Computed values

Formula & System & Method & Remark & Result \\
\hline
In-Ga-O in the amorphous phase (In:Ga at. ratio 2:1) & O atom (bonded to 4 In at 2.12 to 2.33 Å), defect-free quenched configuration #8 & HSE06 on r2SCAN geometries & such values missed their lab check; a learned potential made the glass & quadrupole coupling C_Q of ¹⁷O 2.09 MHz \\
amorphous Ga2O3 & O atom (bonded to 3 Ga; 3.68 Å from the defect) at interstitial H (charge +1; as a hydroxyl; nearest metals Ga at 2.4 Å, Ga at 2.4 Å, Ga at 2.8 Å, Ga at 3.0 Å and Ga at 3.3 Å) & HSE06 on r2SCAN geometries & such values missed their lab check; a learned potential made the glass & quadrupole coupling C_Q of ¹⁷O 6.08 MHz \\
amorphous oxide with a metal composition of In:Ga:Zn = 2:1:2 & O atom (bonded to 2 In and 1 Zn; 2.94 Å from the defect) at an O vacancy (charge +2; the missing O was bonded to 1 In, 1 Ga and 2 Zn; nearest metals Ga at 2.1 Å, Zn at 2.4 Å, In at 2.6 Å, Zn at 2.8 Å and In at 3.1 Å) & HSE06 on r2SCAN geometries & such values missed their lab check; a learned potential made the glass; includes a lasting rearrangement of the glass & quadrupole coupling C_Q of ¹⁷O 5.14 MHz \\
amorphous In-Ga-Zn oxide (In:Ga:Zn = 1:3:6) & O atom (bonded to 2 Ga and 1 Zn; 3.56 Å from the defect) at an O vacancy holding two H (charge +2; as one H on metal and a hydroxyl; the missing O was bonded to 1 Ga and 3 Zn; nearest metals Ga at 1.6 Å, Zn at 2.1 Å, Zn at 2.1 Å, Zn at 2.6 Å and In at 3.4 Å) & LAK on r2SCAN geometries & such values missed their lab check; a learned potential made the glass & quadrupole coupling C_Q of ¹⁷O 4.30 MHz \\
amorphous oxide with a metal composition of In:Ga:Zn = 3:1:1 & O atom (bonded to 2 In and 2 Ga; 2.89 Å from the defect) at interstitial H (charge -1; as H on metal; nearest metals In at 1.8 Å, In at 2.2 Å, In at 2.8 Å, Ga at 3.6 Å and In at 3.6 Å) & LAK on r2SCAN geometries & such values missed their lab check; a learned potential made the glass; the structure isn't a minimum in HSE06; usually not the lowest form at this charge; includes a lasting rearrangement of the glass & quadrupole coupling C_Q of ¹⁷O 1.58 MHz \\
In-Zn-O in the amorphous phase (In:Zn at. ratio 5:1) & O atom (bonded to 3 In and 1 Zn at 2.05 to 2.34 Å), defect-free quenched configuration #5 & r2SCAN & such values missed their lab check; a learned potential made the glass & quadrupole coupling C_Q of ¹⁷O 3.52 MHz; field-gradient asymmetry η 0.83 \\
Ga-Zn-O in the amorphous phase (Ga:Zn at. ratio 2:1) & O atom (bonded to 3 Ga; 2.86 Å from the defect) at interstitial H (charge -1; as a hydroxyl; nearest metals Ga at 2.5 Å, Zn at 2.5 Å, Ga at 2.5 Å, Ga at 2.7 Å and Ga at 2.8 Å) & HSE06 on r2SCAN geometries & such values missed their lab check; a learned potential made the glass; metals trap two of the electrons & quadrupole coupling C_Q of ¹⁷O 5.89 MHz \\
Ga-Zn-O in the amorphous phase (Ga:Zn at. ratio 5:1) & O atom (bonded to 2 Ga and 1 Zn at 1.83 to 1.88 Å), defect-free quenched configuration #8 & HSE06 on r2SCAN geometries & such values missed their lab check; a learned potential made the glass & quadrupole coupling C_Q of ¹⁷O 4.94 MHz \\
Ga-Zn-O in the amorphous phase (Ga:Zn at. ratio 1:2) & O atom (bonded to 2 Ga and 1 Zn; 3.23 Å from the defect) at an O vacancy holding two H (charge 0; as two H on metals; the missing O was bonded to 1 Ga and 3 Zn; nearest metals Ga at 1.8 Å, Zn at 2.1 Å, Zn at 2.2 Å, Zn at 3.1 Å and Zn at 3.2 Å) & LAK on r2SCAN geometries & such values missed their lab check; a learned potential made the glass; includes a lasting rearrangement of the glass & quadrupole coupling C_Q of ¹⁷O 4.87 MHz \\
Ga-Zn-O in the amorphous phase (Ga:Zn at. ratio 1:1) & O atom (bonded to 2 Ga and 1 Zn at 1.82 to 1.95 Å) (the lower in coupling of 2 such), defect-free quenched configuration #6 & r2SCAN & such values missed their lab check; a learned potential made the glass & quadrupole coupling C_Q of ¹⁷O 5.63 MHz; field-gradient asymmetry η 0.36 \\
amorphous oxide with a metal composition of In:Ga:Zn = 1:4:1 & O atom (bonded to 2 In and 1 Ga; 3.84 Å from the defect) at an O vacancy with one H 3.1 Å away (charge -1; as H on metal; the missing O was bonded to 3 Ga; the metals nearest to the vacant site are Ga at 1.6 Å, Ga at 2.3 Å, Ga at 2.6 Å, Ga at 3.0 Å and Zn at 3.2 Å) & r2SCAN & such values missed their lab check; a learned potential made the glass; it may ionize in a larger cell; metals trap two of the electrons, and in HSE06 such forms are almost never as stable as charge +1; includes a lasting rearrangement of the glass & quadrupole coupling C_Q of ¹⁷O 5.54 MHz; field-gradient asymmetry η 0.29 \\
amorphous oxide with a metal composition of In:Ga:Zn = 1:3:2 & O atom (bonded to 2 Ga and 1 Zn; 2.24 Å from the defect) at interstitial H (charge -1; as a hydroxyl; nearest metals Ga at 2.4 Å, Ga at 2.7 Å, Ga at 2.7 Å, In at 2.7 Å and In at 2.8 Å) & r2SCAN & such values missed their lab check; a learned potential made the glass; metals trap two of the electrons, and in HSE06 such forms are almost never as stable as charge +1 & quadrupole coupling C_Q of ¹⁷O 4.30 MHz; field-gradient asymmetry η 0.31 \\
amorphous InGaZnO4 of low density (5.24 g/cm³) & O atom (bonded to 2 In and 1 Ga; 2.86 Å from the defect) at an O vacancy with one H 2.8 Å away (charge -1; as H on metal; the missing O was bonded to 2 Ga and 2 Zn; the metals nearest to the vacant site are Ga at 1.5 Å, Ga at 1.6 Å, Zn at 2.5 Å, Zn at 2.8 Å and Ga at 3.6 Å) & LAK on r2SCAN geometries & such values missed their lab check; a learned potential made the glass; metals trap two of the electrons, and in HSE06 such forms are almost never as stable as charge +1 & quadrupole coupling C_Q of ¹⁷O 4.22 MHz \\
amorphous oxide with a metal composition of In:Ga:Zn = 10:1:1 & O atom (bonded to 4 In; 3.80 Å from the defect) at two interstitial H from a split H2 (charge 0; as one H on metal and a hydroxyl; the metals nearest to either H are In at 1.9 Å, In at 2.0 Å, In at 2.5 Å, In at 2.6 Å and In at 2.7 Å) & HSE06 on r2SCAN geometries & such values missed their lab check; a learned potential made the glass & quadrupole coupling C_Q of ¹⁷O -2.15 MHz \\
amorphous Ga-Zn oxide (Ga:Zn = 1:5) & O atom (bonded to 2 Ga and 2 Zn; 3.13 Å from the defect) at interstitial H (charge -1; as H on metal; nearest metals Zn at 1.6 Å, Ga at 2.6 Å, Zn at 2.7 Å, Zn at 3.0 Å and Ga at 3.0 Å) & HSE06 on r2SCAN geometries & such values missed their lab check; a learned potential made the glass; usually not the lowest form at this charge; includes a lasting rearrangement of the glass & quadrupole coupling C_Q of ¹⁷O -2.11 MHz \\
amorphous In-Ga oxide (In:Ga = 1:2) & O atom (bonded to 1 In and 2 Ga at 1.85 to 2.11 Å) (the lower in coupling of 2 such), defect-free, quenched sample 5 & HSE06 on r2SCAN geometries & such values missed their lab check; a learned potential made the glass & quadrupole coupling C_Q of ¹⁷O 5.73 MHz \\